Computed values

Formula & Space group & System & Theory & Remark & Result \\
\hline
ordered Hf0.5Zr0.5O2 & Pc & C–Ti complex (C_O–Ti_Hf), polar orthorhombic phase, Hf and Zr in alternate (001) planes, charge +1, spin 1/2, on the O site with 2 Hf and 1 Zr at a mean 2.11 Å, about C1 symmetry, nucleus: O with 1 Ti at 1.96 Å, 2 Zr at 2.14 to 2.28 Å and 1 Hf at 2.26 Å, 2.65 Å from the atom with the most spin & r2SCAN on HSE06 geometries & this charge is never the stable one & ¹⁷O nuclear quadrupole coupling e²Qq/h -0.94 MHz; Voronoi atomic spin population ρ 0.025 electrons \\
baddeleyite-type hafnium oxide & - & C–Sc complex (C_O–Sc_Hf), charge +1, spin 1, on the O site with 3 Hf at a mean 2.08 Å, about C1 symmetry, nucleus: O with 3 Hf at 2.05 to 2.12 Å, 2.74 Å from the atom with the most spin & r2SCAN on HSE06 geometries & the ground state is unsure; the sign means little, as η is near 1 & ¹⁷O nuclear quadrupole coupling e²Qq/h 0.50 MHz \\
alpha-alumina & R-3c & Si–Zn complex (Si_Al–Zn_Al), charge -1, spin 1/2, about C1 symmetry, nucleus: O with 1 Si at 1.74 Å and 3 Al at 1.89 to 2.08 Å, 1.74 Å from the atom with the most spin & hybrid DFT (HSE06) & this charge is never the stable one; the sign means little, as η is near 1 & ¹⁷O nuclear quadrupole coupling e²Qq/h -3.01 MHz; quadrupolar asymmetry parameter ηQ 0.90 \\
monoclinic ZrO2 & P21/c & Ga on Zr's site next to Ta on Zr's site, charge +1, spin 1/2, about C1 symmetry, nucleus: O with 3 Zr at 2.04 to 2.18 Å, 2.93 Å from the atom with the most spin & r2SCAN on HSE06 geometries & a lower, rearranged state exists & ¹⁷O nuclear quadrupole coupling e²Qq/h -1.03 MHz; Voronoi atomic spin population ρ 0.033 electrons \\